Q: What does r²SCAN+rVV10 give for F2NbO2Tl [#7]?
A: The mean atomic volume is 15 A^3/atom.

Q: What does DFT-r2SCAN give for the (012) surface plane of BaBi2Mg2 [#62]?
A: The surface energy σ is 0.5 J/m².

Q: What does DFT-r2SCAN give for YAgMgTe3 [R3m] (temperature: 300)?
A: The lattice thermal conductivity along the c axis at 300 K (BTE, r2SCAN) is 0.97 W m-1 K-1.

Task: estimate the DFT-r2SCAN result for GaI2Pd5 [#139].
Answer: ΔHf -0.4 eV per atom

Q: What does MPB, on r²SCAN with the gap of HSE06 give for CdO3Ti [#62]?
A: The smallest distance between the centers of two waveguides for 633 nm light is 756 nm.

Q: What does r²SCAN, for the best-conducting or the mean polarisation give for AlS4Zr2 [#227]?
A: The lowest plasmon excitation energy (polarization-averaged or polarized along the best-conducting direction) is 1.93 eV.

Q: What does DFT-r2SCAN give for PmPd2Pb [Fm-3m]?
A: The ΔHf is -0.7 eV per atom.

Task: estimate the DFT-r2SCAN result for Ti4VN5 [I4/m].
Answer: ΔHf -1.8 eV per atom

Task: estimate the DFT-r2SCAN result for the (11-1) surface plane of O4PtSn [#13].
Answer: surface energy σ 1.6 J/m²

Q: What does r²SCAN+U give for CaNi4O8 [#166]?
A: The magnetization M is 0.0 Bohr magnetons per atom.

Task: estimate the r²SCAN+rVV10 result for In2O12TaW3 [#224].
Answer: mean atomic volume 13 A^3/atom

Task: estimate the DFT-r2SCAN result for Ge2Nd2PbZn6 [#38] (remark: 4f moments left out).
Answer: magnetization M 0.0 Bohr magnetons per atom

Task: estimate the r²SCAN+rVV10 result for In2S4Sc [#65].
Answer: magnetization M 0.0 Bohr magnetons per atom

Q: What does DFT-r2SCAN give for baddeleyite O2Ti?
A: The ΔHf is -3.3 eV per atom.
As measured, O2Ti (phase not stated) has a formation enthalpy of -944.7 kJ/mol (298 K).

Task: estimate the r²SCAN with the coupling to phonons result for C4MoTi3 [#65] (spin-orbit: if heavy).
Answer: r2SCAN electronic specific heat coefficient γ, including any spin-orbit correction 12.26 mJ/(mol K²)

Q: What does r²SCAN with independent particles and HSE06's gap, at long wavelengths give for S14Se10Te6W15 [#143]?
A: The zero-frequency birefringence at the independent-particle level is 0.670 and the n(0) (IPA) is 3.63.

Task: estimate the r²SCAN+rVV10 result for ordered RuSe1.5S0.5 [#148].
Answer: ρ_calc 7.71 g/cm3, decomposition energy (negative if stable) 40 meV/atom and cohesive energy (E_coh) 4.65 eV per atom

Q: What does r²SCAN+rVV10 give for InAl5Sb6 [Cm]?
A: The ρ_calc is 4.45 g/cm3, the decomposition energy (negative if stable) is 47 meV/atom and the cohesive energy (E_coh) is 3.36 eV per atom.

Q: What does DFT-r2SCAN give for B4Fe2Mn [#71]?
A: The ρ_calc is 6.28 g/cm3, the decomposition energy (negative if stable) is 29 meV/atom, the cohesive energy (E_coh) is 5.59 eV per atom and the electronic density of states at the Fermi level N(EF) is 0.25 per eV per atom.

Task: estimate the DFT-r2SCAN result for O6PbSn2 [#150].
Answer: magnetization M 0.0 Bohr magnetons per atom

Q: What does DFT-r2SCAN give for ordered Sn0.625Ge0.125Si0.25 [#82]?
A: The G is 36 GPa and the elastic modulus (E) is 88 GPa.

Q: What does r²SCAN+rVV10 give for the (021) surface of NbSe2I2 [C2/m]?
A: The surface energy σ is 0.3 J/m².

Task: estimate the DFT-r2SCAN result for the (10-17) surface of BiInSe2 [R-3m].
Answer: surface energy σ 0.2 J/m²

Q: What does DFT-r2SCAN give for Co3Ga4 [Im-3m]?
A: The ρ_calc is 8.35 g/cm3, the decomposition energy (negative if stable) is 29 meV/atom, the cohesive energy (E_coh) is 3.81 eV per atom and the electronic density of states at the Fermi level N(EF) is 0.38 per eV per atom.